Calculated properties

amorphous InGaO_x (In/Ga = 2/1), O atom (bonded to 3 In and 1 Ga at 1.91 to 2.30 Å), melt-quench model no. 5, without defects | LAK on r2SCAN geometries (remark: such values missed their lab check; a learned potential made the glass) | ¹⁷O quadrupole coupling constant (C_Q) -3.53 MHz
c-BN, nearest-neighbor Mg_B–V_B pair, charge -1, spin 1/2, about C1 symmetry, nucleus: N with 3 B at 1.51 to 1.53 Å, with the most spin | HSE06 (remark: the ground state is unsure) | ¹⁴N A-tensor eigenvalue of smallest magnitude 12.6 MHz | ¹⁴N principal hyperfine coupling constant (middle by magnitude) 12.7 MHz | largest-magnitude principal component of the nitrogen-14 hyperfine interaction 110 MHz | core contribution to A_iso(¹⁴N) -32.3 MHz
reaction Ru(dmpd)2(g) + 3 HCHO(g) → Ru(s) + 2 CH3CCH(g) + 4 C2H2(g) + 3 CO(g) + 6 H2(g), dmpd: 2,4-dimethylpentadienyl | CCSD(T) with measured sublimation enthalpies | ΔHr at 298 K 11.93 eV
Pd_Al in the topmost plane of θ-CuAl2(001) (Al termination), Pd shifts off the site during geometry optimization | r2SCAN+rVV10 on rescaled rev-vdW-DF2 geometries (remark: the same calculation in rev-vdW-DF2 missed its lab check on pure metals) | substitution energy of Pd for Al relative to bulk Pd and bulk Al -0.81 eV | segregation energy relative to the equivalent site 4.7 Å below the surface (negative if this site is favored) 0.00 eV
low-density amorphous structure of InGaZnO4 at 4.75 grams per cubic centimetre, O atom (bonded to 1 Ga and 2 Zn; 3.34 Å from the defect) at interstitial H (charge -1; as a hydroxyl; nearest metals In at 2.5 Å, Zn at 2.7 Å, Zn at 2.7 Å, In at 3.6 Å and Ga at 3.6 Å) | r²SCAN (remark: not checked against measurements; a learned potential made the glass; metals trap two of the electrons, and in HSE06 such forms are almost never as stable as charge +1; without the cell's charged background, about 0.2 eV higher per unit of positive charge; with the core hole its sign may differ) | initial-state O 1s binding energy relative to the average for oxygen in the defect-free film -0.27 eV | initial-state O 1s core-level binding energy shift relative to the same atom in the defect-free structure -0.01 eV
O vacancy with one H inside, in amorphous InScO (cation ratio In:Sc = 5:1) | DD-PBE0 (remark: a learned potential made the glass; not checked against measurements; leaves out levels buried in the valence band; some of its traps are shallow in r2SCAN, and may ionise in a larger cell) | σ of the occupied KS defect level over sites, charge -1 0.34 eV
cassiterite (SnO2), Mn_Sn defect, N↑ − N↓ equivalent to 4 μB at q = +1 and 3 μB at q = 0 | DD-r2SCAN | total mass-weighted distortion ΔQ (+1/0) 2.93 amu^½ Å | ΔR_max between charge states +1 and 0 0.17 angstrom
monoclinic Ga2O3, nearest-neighbor Ca_Ga–V_O pair, mean bond lengths 1.91 Å to the 3 Ga neighbours of the O site and 2.00 Å to the 6 O neighbours of the Ga site, net magnetization 1 μB at charge +2 and 0 μB at charge +1, metastable configuration of charge +2 | HSE06 + one-dimensional multiphonon theory (remark: the host also self-traps holes; the repulsion is overstated; such values missed their lab check badly, and real capture can be far faster) | σp (direct multiphonon, 300 K, q = +1) 1.2e-21 cm² | σp (direct multiphonon, 150 K, q = +1) 1.8e-24 cm² | σp (direct multiphonon, 450 K, q = +1) 2.7e-20 cm² | nonradiative hole capture coefficient at 300 K, direct multiphonon emission, for a centre initially in charge state +1 7.5e-15 cm³/s | local Arrhenius activation energy of the cross-section for capturing a hole at charge +1, near 300 K 0.22 eV
α-cristobalite SiO2(101) with a single-silanol density of 4.9 nm⁻², band of the Si-O stretch of OH bonded to Si (mixed with the bend of OH bonded to Si; motion of the slab's own bonds; the lower in wavenumber of 2 such; 2 modes per cell) at the reacting site before the step O-MoOCl3* + NH3 → O-MoOCl2(NH2)* + HCl (earlier: MoOCl4 binds at O-H and loses Cl as HCl), A_cell = 1.6 nm² | r2SCAN+rVV10 (remark: such values missed their lab check in r2SCAN+rVV10; less sure, as it couples to atoms that were held) | lowest harmonic frequency in the band 881 cm⁻¹ | harmonic wave number of the uppermost mode in the band 900 cm⁻¹ | harmonic frequency ω seen with the IR field perpendicular to the surface plane 893 cm⁻¹ | ν̃_harm for in-plane polarised light 888 cm⁻¹
short-circuited Ru(0001)/Pca2_1-Hf0.5Zr0.5O2(111)/Ru(0001) heterostructure, 6 cation planes thick, ordered alloy, hcp Ru strained to fit the film, abrupt single-domain model, polarization counted from cubic fluorite, with V in place of all the outermost cations and 1/2 O added for each outermost cation at its top interface, at the top electrode | RPBE on r2SCAN+rVV10 geometries (remark: the same calculation in r2SCAN+rVV10 missed its lab check; sensitive to spin; includes any change in the interface's bonding) | electron barrier change ΔΦn upon polarization switching (away from the electrode minus toward it) -0.55 eV
rock salt Al0.75Sc0.25N with Hf on 4.17% of the cation sites and C on 4.17% of the anion sites, stress-free, one quasi-random Al34Sc12Hf2C2N46 cell | r2SCAN+rVV10 (remark: this method missed its lab check) | total energy difference with respect to the wurtzite phase 156.9 meV per formula unit
interstitial H near the interface of amorphous Al2O3 on SnO(001), 0.2 Å from interface 1 on the SnO side, binds 1 O when charged +1 and 1 Sn when charged -1 | HSE06+D3(BJ) (remark: one site in one model; one charge is only metastable; this method missed its lab check; includes rebonding) | mass-weighted distortion ΔQ (+1/0) 10.4 amu^½ Å
polar orthorhombic HfO2 (#29), Fe_Hf defect | r2SCAN with HSE06 band edges (remark: this method missed its lab check on levels) | zero-phonon line energy E_ZPL for capture of a hole by the defect with charge -2 3.60 eV | E_rel (h⁺ capture at q = -2) 0.86 eV | average vibrational quantum for hole capture by a center of charge -2 68 meV | lower-bound Huang-Rhys factor for capture of a hole by the defect with charge -2 12.7 | classical nonradiative hole-trapping barrier (defect charge -2 before capture) 2.18 eV | PL band width W(300 K) for hole capture by the -2 state 0.61 eV
amorphous GaZnO_x (Ga/Zn = 2/1), O atom (bonded to 2 Ga and 1 Zn; 3.14 Å from the defect) at an O vacancy (charge 0; the missing O was bonded to 3 Ga; nearest metals Ga at 1.5 Å, Ga at 1.9 Å, Ga at 2.2 Å, Ga at 3.1 Å and Zn at 3.4 Å) | HSE06 on r2SCAN geometries (remark: such values missed their lab check; a learned potential made the glass; includes a lasting rearrangement of the glass) | ¹⁷O quadrupole coupling constant (C_Q) 4.27 MHz
AuAl2 (#225), In_Al defect, element-rich limits at μi = μi(pure element) or where a vacancy formation energy reaches zero, other compounds neglected | PBEsol on r2SCAN geometries (remark: not checked against measurements) | defect formation energy of dissolved In, Au-rich chemical potentials, bulk In reference -0.06 eV | defect formation energy of dissolved In, Al-rich chemical potentials, bulk In reference 0.62 eV
bare Ni(111) surface, ordered monolayer of the phosphonic acid C12H27O3P (R-PO(OH)2 → RPO3H* + ½ H2, R = dodecyl), surface density 3.85 molecules per nm², 1 in each cell | rev-vdW-DF2 (remark: this kind of calculation missed its lab check; such tilts were far too large) | angle between the chain axis and the surface normal 47 °
Ti2AlC (P63/mmc), Ar trapped at a vacancy of Ti, Ar next to 5 Ti and 7 Al, one Al atom moved from its own site to a site of Ti, including the vacancy's formation, Ar taken from Ar gas, removed Ti referred to the pure element | r²SCAN (remark: not checked against measurements) | heat of solution without zero-point correction 6.53 eV | E_sol (with ZPE) 6.57 eV
wurtzite ZnO (P63mc), Ag on Zn's site next to Ga on Zn's site, charge +1, spin 1/2, about C1 symmetry, nucleus: Zn with 4 O at 1.96 to 1.99 Å, 3.08 Å from the atom with the most spin | PBEsol on HSE06 geometries | CQ(⁶⁷Zn) 6.78 MHz | integrated spin magnetization in the atom's Voronoi volume 0.010 electrons
the reaction cyclo[CH(SiCl2)CHCHCHCH]* → (Cp)* + SiCl2* on Mo/Si-terminated tetragonal MoSi2(110) | rev-vdW-DF2 (remark: this method missed its lab check) | activation energy (Ea) relative to the adsorbed reactant state 1.17 eV
AlSb (#216), O on Sb's site at the Al core of the 90° Shockley partial, Burgers vector 1/6⟨112⟩, line along ⟨110⟩, glide plane (111), core structure: glide set, with the double-period reconstruction, one defect per 17.5 Å of line | r²SCAN (remark: this method missed its lab check in Si; the core shifts or is rebuilt, so it depends on the defects' spacing; includes the potential of a charged line, which depends on the cell) | segregation energy from the bulk (charge state -1) to the dislocation core (charge state +1), Fermi level at mid-gap, sign chosen so that positive means attraction 0.90 eV | binding energy to the dislocation in charge state +1 (positive = attractive) 1.36 eV | binding energy to the dislocation in charge state -1 (positive = attractive) 0.96 eV
gas-phase ligand exchange Ti(N(CH3)2)2Cl2 + Si2H6 → TiH(N(CH3)2)2Cl + SiH3SiH2Cl | PW6B95-D3(BJ)//ωB97X-D3(BJ) (remark: not checked against measurements; the saddle lies below the separated products) | H(TS) − H(separated reactants) at 298 K on the singlet (S = 0) surface 106.5 kJ/mol
gaseous ReMe4, name: tetramethylrhenium | binary-encounter-Bethe (BEB) theory on G0W0 levels//ωB97X-D3(BJ) (remark: not checked against measurements) | ⟨σ_ion v⟩ for Maxwellian electrons at kT_e = 2 eV 1.7e-15 m³/s | ⟨σ_ion v⟩ for Maxwellian electrons at kT_e = 3 eV 8.7e-15 m³/s | ⟨σ_ion v⟩ for Maxwellian electrons at kT_e = 5 eV 4.2e-14 m³/s | ⟨σ_ion v⟩ for Maxwellian electrons at kT_e = 10 eV 1.8e-13 m³/s
GaN, nearest-neighbor B_Ga–O_N pair, charge +1, Cs symmetry, local vibrational mode: the 10th highest of 10, in a phonon gap | r²SCAN (remark: its lab check passed, but had no case like this) | harmonic vibrational frequency 353 cm⁻¹
m-ZrO2, Ag_Zr defect, charge +2, spin 1/2, about C1 symmetry, nucleus: Ag with 6 O at 1.96 to 2.10 Å, part of the defect, 2.87 Å from the atom with the most spin | PBEsol on HSE06 geometries (remark: a lower, rearranged state exists) | integrated spin magnetization in the atom's Voronoi volume -0.004 electrons
RuO2 (#136), F_i migration, slowest diffusion direction, parallel to the (001) plane | PBEsol + harmonic transition-state theory on rescaled r2SCAN geometries and vibrations (remark: not checked against measurements; run without spin, though r2SCAN would give the crystal moments; one saddle of the network is mostly a move of host atoms, with an assumed prefactor; an unconverged hop may be higher; a lower path may have been missed; most of the impurity would be trapped at vacancies, so a measured diffusivity would be lower) | log10 of the diffusion coefficient in m²/s at 100 °C -22.1 | log10 of the diffusion coefficient in m²/s at 400 °C -15.7 | log10 of the diffusion coefficient in m²/s at 800 °C -12.8 | diffusion activation energy Q (from the slope of the Arrhenius plot at 400 °C) 1.06 eV | log10 D0 (D0 in m²/s, T = 400 °C) -7.8
amorphous SiO2 between Ru(0001) electrodes with 1.1 more O per nm², O atom (bonded to 1 Si at 1.60 Å and 1 Ti at 1.85 Å with an angle of 140°; bonded to the added Ti; 3.4 Å into the amorphous SiO2 from the electrode's outer plane) at Ti on Si's site (2.6 Å into the amorphous SiO2 from the electrode's outer plane) in a stack | LAK ΔSCF on r2SCAN geometries (remark: atoms' shifts narrowly missed their lab check; one small model of the interface; the oxide's binding energies are probably too high) | Fermi-level-referenced O 1s binding energy (calibrated with one measured line) 530.88 eV
amorphous Ga-Zn oxide (Ga:Zn = 5:1), O atom (neighbours Ga at 1.88 Å (which has 5 O), Zn at 1.91 Å (4 O), Ga at 2.01 Å (5 O)), defect-free, quenched sample 3, 1 eV broadening, energy scale calibrated to ZnO's measured peak | LAK with a full core hole on r2SCAN geometries (remark: such values missed their lab check; a learned potential made the glass) | oxygen K-edge XAS onset (0.25 Mb cross-section threshold) 531.86 eV | O K-edge XAS centroid (528–548 eV) 538.74 eV | location of the 1st of 2 maxima in the O K-edge absorption cross-section 533.7 eV | photon energy of O K-edge absorption peak 2 of 2 539.5 eV
amorphous 2:1:2 indium-gallium-zinc oxide, Zn atom (bonded to 4 O; 3.41 Å from the defect) at an O vacancy with one H 3.5 Å away (charge -1; as H on metal; the missing O was bonded to 1 In, 1 Ga and 1 Zn; the metals nearest to the vacant site are Zn at 1.7 Å, In at 1.9 Å, In at 2.4 Å, Zn at 3.3 Å and In at 3.4 Å) | HSE06 on r2SCAN geometries (remark: such values missed their lab check; a learned potential made the glass; it may ionize in a larger cell; metals trap two of the electrons, and in HSE06 such forms are almost never as stable as charge +1) | QCC C_Q for Zn-67 22.6 MHz
anatase TiO2 (#141), Mn_Ti defect, charge -2, spin 5/2, about D2d symmetry, nucleus: O with 2 Ti at 1.86 to 1.87 Å and 1 Mn at 2.19 Å, 2.19 Å from the atom with the most spin, mean of 2 alike | r2SCAN on HSE06 geometries | integrated spin magnetization in the atom's Voronoi volume 0.051 electrons
reaction OH* → H* + O* on Ni-terminated δ-Ni2Si(100) (axes b < a < c) precovered with 13.4 Si per nm², lateral cell area: 1.05 nm² | optB88-vdW//rev-vdW-DF2 (remark: the same calculation in rev-vdW-DF2 missed its lab check on clean surfaces' barriers; the surface itself rearranges; the barrier may be too high, as the path starts above the reactants' lowest state) | activation energy (Ea) relative to the adsorbed reactant state 0.97 eV | reverse Ea relative to isolated adsorbed products 1.79 eV
a free-standing (010) film of 6 cation layers cut from polar orthorhombic (Pca21) HfO2, polar axis c, 2×1 cell, bare, doped with 2 Gd for Hf and 1 O vacancy per 53 Å² cell, dopants in the outermost cation layer at the face with the higher vacuum level before doping | LDA on r2SCAN+rVV10 geometries (remark: the same calculation in r2SCAN+rVV10 missed its lab check; includes the doped film's leaving its phase with the dopants in the middle) | segregation energy (mid-film reference, negative values favorable) 0.164 eV per Gd
an extra Ge atom in amorphous La2O3, Fermi level at mid-gap | r2SCAN+rVV10 on r2SCAN geometries (remark: not checked against measurements; a learned potential made the glass) | energetically favored charge state 2 e